According to HSE06 ΔSCF on r²SCAN+rVV10 geometries, a surface Zr atom (bonded to 6 O and H; 0.9 Å below the adsorbate-free surface's top heavy atom) beside intact adsorbed SiH3(NiPr2) on bare m-ZrO2(-111) surface (coverage 0.75 per nm²) (remark: its lab check passed, but had no case like this; less sure for a transition metal in a compound) has a Zr 3d5/2 relative binding energy (substrate line set to zero) of -0.42 eV. According to PBEsol ΔSCF on r²SCAN+rVV10 geometries, a Zr atom (bonded to 3 N and 5 C, and to F of the surface) of intact adsorbed ZrCp(NMe2)3 on monoclinic HfO2(-111) fluorinated to 18.3 F atoms/nm² (coverage 0.76 per nm²) (remark: not checked against measurements; the surface is metastable, as it has a lower form; partly dissociated, with a bond stretched by over 18%; a bond of the surface opens; less sure for a transition metal in a compound) has a zirconium 3d5/2 core-level binding-energy shift relative to gas-phase CpZr(NMe2)3 Zr bonded to 3 N and 5 C of 1.94 eV. According to HSE06 ΔSCF on r²SCAN+rVV10 geometries, a Zr atom (in Cl3Zr; bonded to 3 Cl, and to 2 Si of the surface) of reacted ZrCl4 (split into Cl3Zr (on Si) and Cl (on Si)) on Si(111)-2×2 with adatoms plus rest atoms, clean (coverage 0.65 per nm²) (remark: not checked against measurements; the real surface's full reconstruction is left out; other products may be lower; less sure, as electrons probably drifted into a level that the hole pulls down; less sure for a transition metal in a compound) has a shift in Zr 3d5/2 core ionisation energy relative to zirconium attached to 4 Cl in ZrCl4 gas of -3.79 eV.